PBEsol run on Cu/Cu(111), single adatom at an A-type step with alternating Cu and Ag edge atoms (remark: the same calculation in r2SCAN+rVV10 missed its lab check on barriers; the added element's arrangement is assumed) finished: hop barrier on the terrace at the top of the step = 0.065 eV, barrier to adatom hopping along the ascending step edge, on the lower terrace side = 0.305 eV, energy barrier for an adatom at the upper step edge to hop down to the lower terrace = 0.791 eV, step-edge (Ehrlich–Schwoebel) barrier for interlayer hopping, descent saddle minus terrace saddle = 0.649 eV, E_ex for descent of the step (from the upper edge) = 0.341 eV, Schwoebel barrier for exchange at the step edge (descent saddle less terrace saddle) = 0.200 eV